SiH2Cl adsorbed on Si-terminated IrSi(011) (axes b < a < c) precovered with 5.1 F per nm², 1.57 nm² cell by rev-vdW-DF2 -> net charge of the adsorbed species by Bader analysis 0.53 e, change in surface work function after adsorption -0.22 eV, highest harmonic wavenumber of the adsorbate 2222 1/cm
MgCp2 adsorbed on bare monoclinic ZrO2(-111), coverage 0.75 per nm², intact by r²SCAN+rVV10 (remark: partly dissociated, with a bond stretched by over 18%) -> net charge of the adsorbed species by Bader partitioning 0.33 e, adsorption-induced change in vacuum level, ΔE_vac -0.12 eV
CH2CHCH* on Si-terminated RhSi(011) (MnP prototype, b < a < c) at a preadsorbed Si coverage of 10.1 nm⁻², 1.58 nm² cell by rev-vdW-DF2 (remark: the search may have missed a lower arrangement of the layer) -> net charge of the adsorbed species by Bader analysis -2.47 e, change in surface work function after adsorption -0.19 eV, highest harmonic wavenumber of the adsorbate 2967 1/cm
Al(CH3)3 on Rh(211) with 1.7 hfac nm⁻² preadsorbed, 1.78 nm² cell, hfac: hexafluoroacetylacetonate by rev-vdW-DF2 (remark: the layer rearranges into a higher form than its reference, and a lower one may exist; an adsorbed state may be short-lived; it may split as it lands; the layer has a lower arrangement that the search missed; the search may have missed a lower arrangement of the layer) -> net charge of the adsorbed species by Bader analysis 1.16 e, change in surface work function after adsorption -0.19 eV, highest harmonic wavenumber of the adsorbate 3070 1/cm
Ti(OiPr)4 adsorbed on chlorinated monoclinic HfO2(-111), with 2.3 terminal Cl and 6.9 bridging Cl per nm², coverage 0.57 per nm², intact by r²SCAN+rVV10 -> net charge of the adsorbed species by Bader partitioning 0.01 e, adsorption-induced change in vacuum level, ΔE_vac -0.46 eV
Co(CO)3(NO) adsorbed on Si-terminated CoSi2(111) precovered with 5.4 Co per nm², 1.12 nm² cell by rev-vdW-DF2 (remark: an adsorbed state may be short-lived; it may split as it lands) -> net charge of the adsorbed species by Bader analysis -0.82 e, change in surface work function after adsorption 0.57 eV, highest harmonic wavenumber of the adsorbate 2039 1/cm
Ni-terminated δ-Ni2Si(100) (axes b < a < c) precovered with 7.6 CH3 per nm² with adsorbed atomic Cl, 1.05 nm² cell by rev-vdW-DF2 (remark: the layer rearranges into a higher form than its reference, and a lower one may exist; the search may have missed a lower arrangement of the layer) -> net charge of the adsorbed species by Bader analysis -0.56 e, change in surface work function after adsorption 0.50 eV, highest harmonic wavenumber of the adsorbate 270 1/cm
NH2NH adsorbed on CH3-precovered Ru(0001) with 5.9 CH3 per nm², 1.02 nm² cell by rev-vdW-DF2 -> net charge of the adsorbed species by Bader analysis -0.30 e, change in surface work function after adsorption -0.17 eV, highest harmonic wavenumber of the adsorbate 3345 1/cm
SiH2I2 on rutile TiO2(110) with a fluorinated surface of 5.2 terminal and 5.2 bridging F per nm², coverage 0.87 per nm², intact by r²SCAN+rVV10 (remark: the gap nearly closes, so it's sensitive to the cell and method; the surface is metastable, as it has a lower form; at best metastable, as a reacted form is lower in r2SCAN+rVV10) -> net charge of the adsorbed species by Bader partitioning 0.09 e, adsorption-induced change in vacuum level, ΔE_vac -0.15 eV
N2H4 adsorbed on Mo(321) already carrying 5.4 I adatoms per square nanometre, 1.11 nm² cell by rev-vdW-DF2 -> net charge of the adsorbed species by Bader analysis 0.04 e, change in surface work function after adsorption -0.17 eV, highest harmonic wavenumber of the adsorbate 3301 1/cm
O3 adsorption on clean P4_2/mnm GeO2(110), coverage 0.93 per nm², intact by r²SCAN+rVV10 -> net charge of the adsorbed species by Bader partitioning -0.08 e, adsorption-induced change in vacuum level, ΔE_vac -0.45 eV
Al(CH3)2 adsorbed on Al-terminated D023-ZrAl3(110) by rev-vdW-DF2 (remark: some starts fell apart, so it may be short-lived) -> net charge of the adsorbed species by Bader analysis -0.52 e, ΔΦ_ads at an area of 1.47 nm² per adsorbate -0.12 eV, highest harmonic wavenumber of the adsorbate 2999 1/cm
atomic H on mixed-terminated (Ni/Si) NiSi(111) precovered with 8.6 CO species per nm², 1.16 nm² cell by rev-vdW-DF2 (remark: the surface itself rearranges) -> net charge of the adsorbed species by Bader analysis -0.63 e, change in surface work function after adsorption 0.06 eV, highest harmonic wavenumber of the adsorbate 2043 1/cm
RhF3_ad on the RhAl(110) facet terminated by both Al and Rh and already bearing C adatoms at an areal density of 7.9 nm⁻², 1.01 nm² cell by rev-vdW-DF2 (remark: the surface itself rearranges; a bond is so stretched that an adsorbate may be little more than its pieces; the layer rearranges into a lower form than its reference; an adsorbed state may be short-lived; may include a further rebuilding of the surface; the layer is metastable) -> net charge of the adsorbed species by Bader analysis -2.18 e, change in surface work function after adsorption 0.59 eV, highest harmonic wavenumber of the adsorbate 541 1/cm
SiH3N(CH3)2_ad on the CoSi(100) facet terminated by both Co and Si and already bearing Cl adatoms at an areal density of 8.5 nm⁻², 1.17 nm² cell by rev-vdW-DF2 (remark: the surface itself rearranges) -> net charge of the adsorbed species by Bader analysis 0.11 e, change in surface work function after adsorption -0.36 eV, highest harmonic wavenumber of the adsorbate 3013 1/cm
atomic C adsorbed on Ir(211) precovered with 3.7 CHC per nm², 1.09 nm² cell by rev-vdW-DF2 (remark: the search may have missed a lower arrangement of the layer) -> net charge of the adsorbed species by Bader analysis -0.49 e, change in surface work function after adsorption 0.03 eV, highest harmonic wavenumber of the adsorbate 624 1/cm
Ni(CH2CHCH2)Cp adsorbed on Al/Ni-terminated NiAl(110) precovered with 4.3 C2H5 per nm², 0.94 nm² cell by rev-vdW-DF2 -> net charge of the adsorbed species by Bader analysis 0.01 e, change in surface work function after adsorption -0.66 eV, highest harmonic wavenumber of the adsorbate 3146 1/cm
ZrCl4 on GaN(10-10) with full OH coverage of the top Ga atoms and full H coverage of the top N atoms (one per atom), coverage 1.01 per nm², intact by r²SCAN+rVV10 -> net charge of the adsorbed species by Bader partitioning -0.11 e, adsorption-induced change in vacuum level, ΔE_vac 1.39 eV
H2 adsorbed on the Si-terminated Mo3Si(110) surface pre-covered by 8.9 Cl nm⁻², 1.35 nm² cell by rev-vdW-DF2 -> net charge of the adsorbed species by Bader analysis 0.00 e, change in surface work function after adsorption 0.00 eV, highest harmonic wavenumber of the adsorbate 4284 1/cm
aniline adsorbed on diamond(111), with one H on each top C atom, coverage 1.14 per nm², intact by r²SCAN+rVV10 -> net charge of the adsorbed species by Bader partitioning 0.00 e, adsorption-induced change in vacuum level, ΔE_vac 0.30 eV
Al(CH3)3 adsorbed on Al-terminated Al3Ta(110) precovered with 8.6 CH3O per nm², 1.4 nm² cell by rev-vdW-DF2 (remark: an adsorbed state may be short-lived; the layer has a lower arrangement that the search missed) -> net charge of the adsorbed species by Bader analysis 0.00 e, change in surface work function after adsorption 0.18 eV, highest harmonic wavenumber of the adsorbate 3001 1/cm
SiH2(NEt2)2 adsorbed on bare β-Si3N4(0001), coverage 0.67 per nm², intact by r²SCAN+rVV10 (remark: partly dissociated, with a bond stretched by over 18%; the surface is metastable, as it has a lower form; at best metastable, as a reacted form is lower in r2SCAN+rVV10) -> net charge of the adsorbed species by Bader partitioning 0.02 e, adsorption-induced change in vacuum level, ΔE_vac -1.23 eV
Ti(CH3)2 adsorbed on the TiSi2 (131) facet terminated by silicon and titanium (C54 structure, a axis shortest, c axis longest) by rev-vdW-DF2 -> net charge of the adsorbed species by Bader analysis 0.18 e, ΔΦ_ads at an area of 1.11 nm² per adsorbate -0.52 eV, highest harmonic wavenumber of the adsorbate 2957 1/cm
SiBr2CH3 adsorbate on the Si termination of hexagonal MoSi2(10-11) by rev-vdW-DF2 (remark: some starts fell apart, so it may be short-lived) -> net charge of the adsorbed species by Bader analysis -0.03 e, ΔΦ_ads at an area of 1.07 nm² per adsorbate -0.08 eV, highest harmonic wavenumber of the adsorbate 3033 1/cm